Simulation summary

LDA run on Fe2(SeO3)3 (space group P63/m) finished: spin moment of Fe = 0.84 μB